Compound & Symmetry & Method & Signed inversion gap at the r2SCAN level (positive if normal, negative if inverted) [eV] \\
\hline
CaFe3NiP12 & R-3 & r²SCAN with spin-orbit coupling & -0.24 \\
B$_{6}$Ra & Pm$\bar{3}$m, No. 221 & r²SCAN with spin-orbit coupling & 0.36 \\
O$_{2}$PbPt & Pccm, No. 49 & r²SCAN with spin-orbit coupling & 0.83 \\
Al$_{4}$Fe$_{3}$Si & P4/mmm, No. 123 & r²SCAN with spin-orbit coupling & 0.20 \\
KSe$_{3}$Ta & P6$_{3}$/mmc, No. 194 & r²SCAN with spin-orbit coupling & -0.60 \\
Co$_{3}$Ge$_{7}$ & Im$\bar{3}$m, No. 229 & r²SCAN with spin-orbit coupling & -0.36 \\
BaFe3NiP12 & R-3 & r²SCAN with spin-orbit coupling & -0.32 \\
germanium monoselenide & R$\bar{3}$m, No. 166 & r²SCAN with spin-orbit coupling & 0.33 \\